Simulation summary

Formula & System & Method & Remark & Result \\
\hline
the gas-phase dissociative ionization e⁻ + RuCpEt(CO)2 → RuCpEt(CO) + CO⁺ + 2 e⁻ & - & PBE0-D3(BJ)//ωB97X-D3(BJ) & not checked against measurements & thermodynamic threshold (T = 0 K) 15.62 eV \\
a-Si3N4 with 4.3 NH2/nm² and 4.3 NH/nm² & reaction N-H* + Ru(EtCp)2 → N-Ru(EtCp)* + EtCpH (Ru(EtCp)2 = bis(ethylcyclopentadienyl)ruthenium) at a full inhibitor layer of 1,2,4-triazole (bound by triazole + NH2* → C2H2N3* + NH3; 3.4 per nm²), slab cell with a surface area of 1.16 nm² & rev-vdW-DF2//r2SCAN+rVV10 & not checked against measurements; its edge-sharing tetrahedra may be unusually reactive; one patch of a glass that a learned potential made; the slab has a lower form & ΔE‡ relative to the separated reactants 2.41 eV; activation barrier relative to the adsorbed state 3.22 eV; ΔE_TS = E_TS(with inhibitor) − E_TS(without inhibitor), best site on each surface 0.79 eV; E(adsorbed products) − E(separated reactants) 1.21 eV; overall energy change of reaction from isolated reactants to isolated products 2.04 eV \\
gas-phase ion-pair formation e⁻ + MoCl3(OEt) → MoCl3⁻ + OEt⁺ (rearranged) + e⁻ & - & PBE0-D3(BJ)//ωB97X-D3(BJ) & not checked against measurements & thermodynamic threshold (T = 0 K) 7.20 eV \\
CN-covered Al-terminated Al3Ti(110) & lateral cell area: 1.4 nm² & rev-vdW-DF2 & the surface itself rearranges; at best metastable in rev-vdW-DF2; may be far too high, as forms that rebuild the surface were set aside & Φ(θ = 10.0 nm⁻²) 4.75 eV \\